1. solid C2H4Cl6Si2 (SMILES Cl[Si](Cl)(Cl)CC[Si](Cl)(Cl)Cl), crystal of discrete molecules packed in P21/c, 2 f.u. in the primitive cell: PBE0-D4//rev-vdW-DF2 (remark: the same calculation in rev-vdW-DF2 missed its lab check on differences between like compounds) static sublimation energy (no vibrations) 88.3 kJ/mol, sublimation enthalpy at 298 K 83.9 kJ/mol, D4 dispersion part of the static sublimation energy 101.7 kJ/mol
2. sublimation Ga2(C6H9F3NO)2(Me)4(s) → Ga2(C6H9F3NO)2(Me)4(g) (C6H9F3NO has SMILES CC(C)(C)N=C([O-])C(F)(F)F), hypothetical P21/c molecular crystal with the packing of its Al counterpart, primitive cell with Z = 2, disorder represented by an ordered model: r2SCAN-D4//rev-vdW-DF2 (remark: the same calculation in rev-vdW-DF2 missed its lab check on differences between like compounds) static sublimation energy (no vibrations) 111.5 kJ/mol, sublimation enthalpy at 298 K (estimated as the static energy minus 2RT) 106.5 kJ/mol, D4 dispersion part of the static sublimation energy 80.7 kJ/mol
3. sublimation of 2 ZrF$_4$(s) to Zr$_2$F$_8$(g), framework structure, space group P42/m, 8 formula units per primitive cell: rev-vdW-DF2 (remark: this method missed its lab check on differences between like compounds; this functional's sublimation energies depend on the pseudopotentials) static sublimation energy (no vibrations) 316.3 kJ/mol, sublimation enthalpy at 298 K 312.2 kJ/mol
4. solid Al(C3H9As)Br3 (C3H9As has SMILES C[As](C)C), molecular solid, space group: P21/m, formula units per primitive cell: 2, packing: hypothetical, from the Ga analog: r2SCAN-D4//rev-vdW-DF2 (remark: the same calculation in rev-vdW-DF2 missed its lab check on differences between like compounds) static sublimation energy (no vibrations) 95.0 kJ/mol, sublimation enthalpy at 298 K 90.5 kJ/mol, D4 dispersion part of the static sublimation energy 45.7 kJ/mol
5. the sublimation Zn4(C6H10NO2)4(Me)4(s) → Zn4(C6H10NO2)4(Me)4(g) (C6H10NO2 has SMILES O=C([O-])N1CCCCC1), molecular crystal, space group P42/n, 2 formula units per primitive cell: r2SCAN+rVV10//rev-vdW-DF2 (remark: the same calculation in rev-vdW-DF2 missed its lab check on differences between like compounds) static sublimation energy (no vibrations) 205.7 kJ/mol, sublimation enthalpy at 298 K (estimated as the static energy minus 2RT) 200.8 kJ/mol
6. solid Cr(C6H6)2, molecular crystal, space group Pa-3, 4 formula units per primitive cell: r2SCAN-D4//rev-vdW-DF2 (remark: the same calculation in rev-vdW-DF2 missed its lab check on differences between like compounds) static sublimation energy (no vibrations) 87.3 kJ/mol, sublimation enthalpy at 298 K 82.5 kJ/mol, D4 dispersion part of the static sublimation energy 54.8 kJ/mol
7. the sublimation Ga2(OtBu)6(s) → Ga2(OtBu)6(g), molecular crystal, space group P-1, 1 formula unit per primitive cell, hypothetical packing copied from the In analogue, an ordered model of a disordered crystal: r2SCAN-D4//rev-vdW-DF2 (remark: the same calculation in rev-vdW-DF2 missed its lab check on differences between like compounds) static sublimation energy (no vibrations) 123.8 kJ/mol, sublimation enthalpy at 298 K 120.5 kJ/mol, D4 dispersion part of the static sublimation energy 95.1 kJ/mol
8. solid Zr(C5H4Me)2Cl2, molecular crystal, space group Pnma, 4 formula units per primitive cell, hypothetical packing copied from the Hf analogue: PBE0-D4//rev-vdW-DF2 (remark: the same calculation in rev-vdW-DF2 missed its lab check on differences between like compounds) static sublimation energy (no vibrations) 106.3 kJ/mol, sublimation enthalpy at 298 K 101.2 kJ/mol, D4 dispersion part of the static sublimation energy 101.0 kJ/mol
9. solid Tl(Me)3, molecular crystal, space group P-1: rev-vdW-DF2 (remark: this method missed its lab check on differences between like compounds; this functional's sublimation energies depend on the pseudopotentials) static sublimation energy (no vibrations) 65.6 kJ/mol, sublimation enthalpy at 298 K 58.2 kJ/mol, energy to separate the crystal into unrelaxed molecules 68.3 kJ/mol, energy change of a free molecule on relaxing from its shape in the crystal -2.7 kJ/mol
10. solid In(C15H22BN6) (C15H22BN6 has SMILES Cc1cc(C)n([BH-](n2nc(C)cc2C)n2nc(C)cc2C)n1), molecular solid, space group: Pnma, formula units per primitive cell: 4: rev-vdW-DF2 (remark: this method missed its lab check on differences between like compounds; this functional's sublimation energies depend on the pseudopotentials) static sublimation energy (no vibrations) 142.1 kJ/mol, sublimation enthalpy at 298 K (estimated as the static energy minus 2RT) 137.1 kJ/mol, energy to separate the crystal into unrelaxed molecules 148.2 kJ/mol, energy change of a free molecule on relaxing from its shape in the crystal -6.1 kJ/mol
11. solid W(C5Me5)(CF3)(CO)3 (CF3 has SMILES F[C-](F)F), molecular crystal, space group Pna21, 4 formula units per primitive cell: r2SCAN+rVV10//rev-vdW-DF2 (remark: the same calculation in rev-vdW-DF2 missed its lab check on differences between like compounds) static sublimation energy (no vibrations) 123.3 kJ/mol, sublimation enthalpy at 298 K (estimated as the static energy minus 2RT) 118.3 kJ/mol
12. solid Cu(C8H13N2)2 (C8H13N2 has SMILES CN=C(C)C=C1CCC[N-]1), molecular crystal, space group Pbca, 8 formula units per primitive cell, an ordered model of a disordered crystal: rev-vdW-DF2 (remark: this method missed its lab check on differences between like compounds; this functional's sublimation energies depend on the pseudopotentials) static sublimation energy (no vibrations) 143.9 kJ/mol, sublimation enthalpy at 298 K (estimated as the static energy minus 2RT) 138.9 kJ/mol, energy to separate the crystal into unrelaxed molecules 147.7 kJ/mol, energy change of a free molecule on relaxing from its shape in the crystal -3.8 kJ/mol
13. solid Al(iPr-guan)(NMe2)2, crystal of discrete molecules packed in P21/c, 4 f.u. in the primitive cell: rev-vdW-DF2 (remark: this method missed its lab check on differences between like compounds; this functional's sublimation energies depend on the pseudopotentials) static sublimation energy (no vibrations) 113.1 kJ/mol, sublimation enthalpy at 298 K (estimated as the static energy minus 2RT) 108.1 kJ/mol, energy to separate the crystal into unrelaxed molecules 118.8 kJ/mol, energy change of a free molecule on relaxing from its shape in the crystal -5.7 kJ/mol
14. solid Pd(C12H28NP2Te2)2 (C12H28NP2Te2 has SMILES CC(C)P(=[Te])(N=P([Te-])(C(C)C)C(C)C)C(C)C), molecular crystal, space group P-1, 1 formula unit per primitive cell: rev-vdW-DF2 (remark: this method missed its lab check on differences between like compounds; this functional's sublimation energies depend on the pseudopotentials) static sublimation energy (no vibrations) 227.0 kJ/mol, sublimation enthalpy at 298 K (estimated as the static energy minus 2RT) 222.1 kJ/mol, energy to separate the crystal into unrelaxed molecules 236.1 kJ/mol, energy change of a free molecule on relaxing from its shape in the crystal -9.0 kJ/mol
15. solid Cu(C15H21N2)2 (C15H21N2 has SMILES CN=C(C=C(C)[N-]CC(C)C)c1ccccc1), crystal of discrete molecules packed in C2/c, 2 f.u. in the primitive cell: r2SCAN+rVV10//rev-vdW-DF2 (remark: the same calculation in rev-vdW-DF2 missed its lab check on differences between like compounds) static sublimation energy (no vibrations) 186.3 kJ/mol, sublimation enthalpy at 298 K 179.7 kJ/mol
16. sublimation of 2 NbOCl$_3$(s) to Nb$_2$Cl$_6$O$_2$(g), P$\bar{4}$21m chain phase, primitive cell of 4 formula units: r2SCAN+rVV10//rev-vdW-DF2 (remark: the same calculation in rev-vdW-DF2 missed its lab check on differences between like compounds) static sublimation energy (no vibrations) 198.1 kJ/mol, sublimation enthalpy at 298 K 194.3 kJ/mol